DFT results

Task: estimate the DFT-HSE06 result for Cu4Al4Si7P12Se4 [P1].
Answer: theoretical electronic band gap 2.04 eV

Task: estimate the DFT-r2SCAN result for Rb3Bi2SbF12 [Pna21].
Answer: theoretical electronic band gap 4.98 eV

Q: What does DFT-r2SCAN give for Al2GeO5 [C2/c]?
A: The theoretical electronic band gap is 5.04 eV.

Q: What does r2SCAN+rVV10 give for Be2PoTe [P3m1, no. 156]?
A: The theoretical electronic band gap is 2.20 eV.

Q: What does DFT-HSE06 give for HfSnN2 [R-3m, no. 166]?
A: The theoretical electronic band gap is 0.12 eV.

Q: What does r2SCAN+rVV10 give for Li7Cu3AlGe4 [P-43m, no. 215]?
A: The theoretical electronic band gap is 0.00 eV.

Q: What does DFT-HSE06 give for Cs2HgSnSe2S2 [C2/c, no. 15]?
A: The theoretical electronic band gap is 1.77 eV.

Task: estimate the HSE06+D3 result for RbInIBr [Pnma, no. 62].
Answer: theoretical electronic band gap 1.47 eV

Q: What does DFT-HSE06 give for Na4Ga3Ti3O12I [P-43n, no. 218]?
A: The theoretical electronic band gap is 5.08 eV.

Task: estimate the DFT-HSE06 result for RbNbS2 [P-6m2, no. 187].
Answer: theoretical electronic band gap 1.03 eV

Q: What does DFT-HSE06 give for SrCd3O4 [Pm-3m]?
A: The theoretical electronic band gap is 1.00 eV.

Q: What does DFT-HSE06 give for Ag2Ti2VO6(PO4) [Pna21, no. 33]?
A: The theoretical electronic band gap is 3.56 eV.